Calculated properties

CsNa$_{2}$CuO$_{2}$ in I4/mmm, neutral vacant sodium site, 30-atom supercell / DFT (r2SCAN) / mean outward displacement of first-shell atoms from the defect site: 0.224 Å / maximum atomic displacement in the host lattice: 0.597 Å
Ag$_{2}$CuAl$_{2}$ in Imm2, neutral copper-on-silver antisite (next to 6 Ag, 2 Al and 4 Cu), 35-atom supercell / DFT (r2SCAN) / mean outward displacement of first-shell atoms from the defect site: -0.057 Å / maximum atomic displacement in the host lattice: 0.073 Å